PBEsol + harmonic transition-state theory on rescaled r²SCAN geometries and vibrations gives C_i migration in Ag in Fm-3m (remark: the same calculation in r2SCAN missed its lab check on diffusivities) a common logarithm of the diffusion constant in m² s⁻¹ at 100 °C of -17.4, a common logarithm of the diffusion constant in m² s⁻¹ at 400 °C of -12.0, a common logarithm of the diffusion constant in m² s⁻¹ at 800 °C of -9.5, an activation energy for diffusion from the Arrhenius slope at 400 °C of 0.90 eV and a log₁₀ of the diffusivity prefactor in m²/s at 400 °C of -5.3.
r²SCAN + harmonic transition-state theory predicts that S_i migration in Ta2N in P-31m (S on the N site with that N atom displaced, slowest direction, along [001]) (remark: not checked against measurements; the lowest interstitial has a host atom off its site, which may take a high barrier to reach; in the undisturbed crystal it would dissolve less, bind to vacancies more strongly and perhaps move faster; one saddle of the network is mostly a move of host atoms, with an assumed prefactor; most of the impurity would be trapped at vacancies, so a measured diffusivity would be lower; reaching this path from the most stable site may cost more) has a common logarithm of the diffusion constant in m² s⁻¹ at 100 °C of -48.0, a common logarithm of the diffusion constant in m² s⁻¹ at 400 °C of -29.4, a common logarithm of the diffusion constant in m² s⁻¹ at 800 °C of -20.8, an activation energy for diffusion from the Arrhenius slope at 400 °C of 3.08 eV and a log₁₀ of the diffusivity prefactor in m²/s at 400 °C of -6.3.
r²SCAN+rVV10 + harmonic transition-state theory on rescaled r²SCAN geometries and vibrations gives Br migration by the interstitial mechanism in Ti5Si3 in P63/mcm (in the slowest direction, within the (001) plane) (remark: not checked against measurements; one saddle of the network is mostly a move of host atoms, with an assumed prefactor) a common logarithm of the diffusion constant in m² s⁻¹ at 100 °C of -96.8, a common logarithm of the diffusion constant in m² s⁻¹ at 400 °C of -55.9, a common logarithm of the diffusion constant in m² s⁻¹ at 800 °C of -36.9, an activation energy for diffusion from the Arrhenius slope at 400 °C of 6.79 eV and a log₁₀ of the diffusivity prefactor in m²/s at 400 °C of -5.1.
RPBE + harmonic transition-state theory on rescaled r²SCAN geometries and vibrations predicts that B_i migration in Ti2N in P42/mnm (least favorable direction for diffusion, contained in the (001) plane) (remark: not checked against measurements; one saddle of the network is mostly a move of host atoms, with an assumed prefactor) has a common logarithm of the diffusion constant in m² s⁻¹ at 100 °C of -40.3, a common logarithm of the diffusion constant in m² s⁻¹ at 400 °C of -25.7, a common logarithm of the diffusion constant in m² s⁻¹ at 800 °C of -18.9, an activation energy for diffusion from the Arrhenius slope at 400 °C of 2.43 eV and a log₁₀ of the diffusivity prefactor in m²/s at 400 °C of -7.5.
RPBE + harmonic transition-state theory on rescaled r²SCAN geometries and vibrations predicts that one nitrogen atom introduced into the amorphous Ru70Ta30 structure (averaged over structural models, excluding tunneling) (remark: not checked against measurements; the glass itself settled at a site, which makes this unsure; a most stable site has a host atom moved to another place, and a lower one may have been missed; for H in metallic glasses such barriers are mostly above the measured ones; a learned potential made the glass; may be off by several orders of magnitude) has a decadic logarithm of the 25 °C diffusion constant in m²/s of -33.0, a decadic logarithm of the 100 °C diffusion constant in m²/s of -27.7 and a decadic logarithm of the 400 °C diffusion constant in m²/s of -18.3.
r²SCAN+rVV10 + harmonic transition-state theory on rescaled r²SCAN geometries and vibrations predicts that O_i migration in MoN in Pnma (O on the N site with that N atom displaced, slowest direction, along [100]) (remark: not checked against measurements; the lowest interstitial has a host atom off its site, which may take a high barrier to reach; in the undisturbed crystal it would dissolve less, bind to vacancies much more strongly and perhaps move faster; the small cell strains the saddle, raising its energy; one saddle of the network is mostly a move of host atoms, with an assumed prefactor; one hop wasn't confirmed by a DFT saddle, so a barrier may be higher; a lower path may have been missed; most of the impurity would be trapped at vacancies, so a measured diffusivity would be lower; reaching this path from the most stable site may cost more) has a common logarithm of the diffusion constant in m² s⁻¹ at 100 °C of -49.9, a common logarithm of the diffusion constant in m² s⁻¹ at 400 °C of -30.8, a common logarithm of the diffusion constant in m² s⁻¹ at 800 °C of -21.9, an activation energy for diffusion from the Arrhenius slope at 400 °C of 3.18 eV and a log₁₀ of the diffusivity prefactor in m²/s at 400 °C of -7.0.
r²SCAN + harmonic transition-state theory gives P_i migration in NiSi in Pnma (P on the Si site with that atom kicked out in the ground state, along the fastest diffusion direction, [010]) (remark: not checked against measurements; the lowest interstitial has a host atom off its site, which may take a high barrier to reach; in the undisturbed crystal it would dissolve less, bind to vacancies much more strongly and perhaps move faster; one saddle of the network is mostly a move of host atoms, with an assumed prefactor; most of the impurity would be trapped at vacancies, so a measured diffusivity would be lower; reaching this path from the most stable site may cost more) a common logarithm of the diffusion constant in m² s⁻¹ at 100 °C of -29.3, a common logarithm of the diffusion constant in m² s⁻¹ at 400 °C of -19.5, a common logarithm of the diffusion constant in m² s⁻¹ at 800 °C of -14.9, an activation energy for diffusion from the Arrhenius slope at 400 °C of 1.64 eV and a log₁₀ of the diffusivity prefactor in m²/s at 400 °C of -7.3.
r²SCAN+rVV10 + harmonic transition-state theory on rescaled r²SCAN geometries and vibrations predicts that F_i migration in ZrSi2 in Cmcm (∥ [100], fastest axis) (remark: not checked against measurements; most of the impurity would be trapped at vacancies, so a measured diffusivity would be lower) has a common logarithm of the diffusion constant in m² s⁻¹ at 100 °C of -14.4, a common logarithm of the diffusion constant in m² s⁻¹ at 400 °C of -10.7, a common logarithm of the diffusion constant in m² s⁻¹ at 800 °C of -8.9, an activation energy for diffusion from the Arrhenius slope at 400 °C of 0.62 eV and a log₁₀ of the diffusivity prefactor in m²/s at 400 °C of -6.0.
r²SCAN + harmonic transition-state theory gives F migration by the interstitial mechanism in Ta2C in P-3m1 (in the fastest direction, within the (001) plane) (remark: not checked against measurements; one saddle of the network is mostly a move of host atoms, with an assumed prefactor) a common logarithm of the diffusion constant in m² s⁻¹ at 100 °C of -30.3, a common logarithm of the diffusion constant in m² s⁻¹ at 400 °C of -19.6, a common logarithm of the diffusion constant in m² s⁻¹ at 800 °C of -14.6, an activation energy for diffusion from the Arrhenius slope at 400 °C of 1.79 eV and a log₁₀ of the diffusivity prefactor in m²/s at 400 °C of -6.2.
RPBE + harmonic transition-state theory on rescaled r²SCAN geometries and vibrations gives He migration by the interstitial mechanism in RuSi in Pm-3m (remark: not checked against measurements; the barrier differs much at the rougher settings that chose the path; most of the impurity would be trapped at vacancies, so a measured diffusivity would be lower) a common logarithm of the diffusion constant in m² s⁻¹ at 100 °C of -11.8, a common logarithm of the diffusion constant in m² s⁻¹ at 400 °C of -9.4, a common logarithm of the diffusion constant in m² s⁻¹ at 800 °C of -8.3, an activation energy for diffusion from the Arrhenius slope at 400 °C of 0.40 eV and a log₁₀ of the diffusivity prefactor in m²/s at 400 °C of -6.4.
PBEsol + harmonic transition-state theory on rescaled r²SCAN geometries and vibrations predicts that one hydrogen atom introduced into the amorphous Ta4N structure (averaged over structural models, excluding tunneling) (remark: not checked against measurements; for H in metallic glasses such barriers are mostly above the measured ones; a learned potential made the glass; may be off by several orders of magnitude) has a decadic logarithm of the 25 °C diffusion constant in m²/s of -18.0, a decadic logarithm of the 100 °C diffusion constant in m²/s of -15.7 and a decadic logarithm of the 400 °C diffusion constant in m²/s of -11.6.
r²SCAN + harmonic transition-state theory predicts that Cl_i migration in VN in P-6m2 (Cl replacing N at rest, the N atom expelled, slowest in-plane direction of (001)) (remark: not checked against measurements; the lowest interstitial has a host atom off its site, which may take a high barrier to reach; in the undisturbed crystal it would dissolve less, bind to vacancies much more strongly and perhaps move faster; the small cell strains the interstitial, raising its energy; the small cell strains the saddle, raising its energy; one saddle of the network is mostly a move of host atoms, with an assumed prefactor; a lower path may have been missed; most of the impurity would be trapped at vacancies, so a measured diffusivity would be lower) has a common logarithm of the diffusion constant in m² s⁻¹ at 100 °C of -77.6, a common logarithm of the diffusion constant in m² s⁻¹ at 400 °C of -46.0, a common logarithm of the diffusion constant in m² s⁻¹ at 800 °C of -31.3, an activation energy for diffusion from the Arrhenius slope at 400 °C of 5.26 eV and a log₁₀ of the diffusivity prefactor in m²/s at 400 °C of -6.6.
PBEsol + harmonic transition-state theory on rescaled RPBE geometries and vibrations predicts that Br migration by the interstitial mechanism in Ni in Fm-3m (ferromagnetic) (remark: not checked against measurements; the small cell strains the interstitial, raising its energy; the small cell strains the saddle, raising its energy; most of the impurity would be trapped at vacancies, so a measured diffusivity would be lower) has a common logarithm of the diffusion constant in m² s⁻¹ at 100 °C of -15.6, a common logarithm of the diffusion constant in m² s⁻¹ at 400 °C of -12.0, a common logarithm of the diffusion constant in m² s⁻¹ at 800 °C of -10.3, an activation energy for diffusion from the Arrhenius slope at 400 °C of 0.60 eV and a log₁₀ of the diffusivity prefactor in m²/s at 400 °C of -7.5.
RPBE + harmonic transition-state theory on rescaled r²SCAN geometries and vibrations gives I_i migration in TiSi in Pnma (I on the Si site with that Si atom displaced, slowest direction, along [010]) (remark: not checked against measurements; the lowest interstitial has a host atom off its site, which may take a high barrier to reach; in the undisturbed crystal it would dissolve less, bind to vacancies much more strongly and perhaps move faster; the small cell strains the interstitial, raising its energy; the small cell strains the saddle, raising its energy; one saddle of the network is mostly a move of host atoms, with an assumed prefactor; most of the impurity would be trapped at vacancies, so a measured diffusivity would be lower) a common logarithm of the diffusion constant in m² s⁻¹ at 100 °C of -38.4, a common logarithm of the diffusion constant in m² s⁻¹ at 400 °C of -24.4, a common logarithm of the diffusion constant in m² s⁻¹ at 800 °C of -18.0, an activation energy for diffusion from the Arrhenius slope at 400 °C of 2.31 eV and a log₁₀ of the diffusivity prefactor in m²/s at 400 °C of -7.1.
RPBE + harmonic transition-state theory on rescaled r²SCAN geometries and vibrations predicts that Cl_i migration in TaN in P-6m2 (Cl on the N site with that atom kicked out in the ground state, along the fastest diffusion direction, [001]) (remark: not checked against measurements; the small cell strains the interstitial, raising its energy; the small cell strains the saddle, raising its energy; a lower path may have been missed; most of the impurity would be trapped at vacancies, so a measured diffusivity would be lower; reaching this path from the most stable site may cost more) has a common logarithm of the diffusion constant in m² s⁻¹ at 100 °C of -55.6, a common logarithm of the diffusion constant in m² s⁻¹ at 400 °C of -33.9, a common logarithm of the diffusion constant in m² s⁻¹ at 800 °C of -23.8, an activation energy for diffusion from the Arrhenius slope at 400 °C of 3.61 eV and a log₁₀ of the diffusivity prefactor in m²/s at 400 °C of -6.8.
r²SCAN + harmonic transition-state theory predicts that N migration by the interstitial mechanism in TiB2 in P6/mmm (in the slowest direction, within the (001) plane) (remark: not checked against measurements; one hop wasn't confirmed by a DFT saddle, so a barrier may be higher; most of the impurity would be trapped at vacancies, so a measured diffusivity would be lower; reaching this path from the most stable site may cost more) has a common logarithm of the diffusion constant in m² s⁻¹ at 100 °C of -12.7, a common logarithm of the diffusion constant in m² s⁻¹ at 400 °C of -10.5, a common logarithm of the diffusion constant in m² s⁻¹ at 800 °C of -9.5, an activation energy for diffusion from the Arrhenius slope at 400 °C of 0.36 eV and a log₁₀ of the diffusivity prefactor in m²/s at 400 °C of -7.8.